First-principles data

With HSE06, we obtain for ZnMoTeO6 (space group P21212) a computed energy gap of 4.13 eV.

With G0W0 with spin-orbit coupling, we obtain for BeAl₆As₄Se₄ (space group F4̄3m, no. 216) a computed energy gap of 2.79 eV.

With PBEsol, we obtain for Zn₁₂As₇Te₂ (space group C2/m, no. 12) a computed energy gap of 0.00 eV.

Calculations on CsKMo₃O₁₀ (space group Pnma, no. 62) with r2SCAN+U+rVV10 yield a computed energy gap of 3.31 eV.

With r2SCAN+rVV10, we obtain for RbGaGe (space group P4/nmm) a computed energy gap of 0.00 eV.

Calculations on cupric chromate (space group P1̄, no. 2) with r2SCAN+U+rVV10 yield a computed energy gap of 1.95 eV.

With HSE06, we obtain for aluminium nitride (space group F4̄3m, no. 216) a computed energy gap of 4.55 eV. In the lab, AlN (F-43m) shows a band gap of 5.4 eV (zincblende, 298 K).

With r2SCAN+rVV10, we obtain for Ti2BCl2 (space group R-3m) a computed energy gap of 0.00 eV.

Calculations on 2H-WTe2 (space group P63/mmc) with HSE06 yield a computed energy gap of 1.24 eV. Experiment gives WTe2 (1T', 6-layer polytype) a band gap of 0.06 eV (quantum spin Hall monolayer on bilayer graphene/6H-SiC, ARPES).

With HSE06, we obtain for AcBiO₂Te (space group Cmcm, no. 63) a computed energy gap of 1.69 eV.

With r²SCAN, we obtain for Ir3CuBe4 (space group Im-3m) a computed energy gap of 0.00 eV.

With HSE06, we obtain for YB3O6 (space group Ibam) a computed energy gap of 6.93 eV.

Calculations on InGaTe2 (space group P63mc) with HSE06 yield a computed energy gap of 0.86 eV.

Calculations on diholmium tritelluride (space group C2/m, no. 12) with r2SCAN+D4 (remark: 4f levels left out) yield a computed energy gap of 1.08 eV.

With r²SCAN, we obtain for La₂RuN₃ (space group Immm, no. 71) a computed energy gap of 0.00 eV.

Calculations on SrPtO₃ (space group Pnma, no. 62) with r²SCAN yield a computed energy gap of 1.58 eV.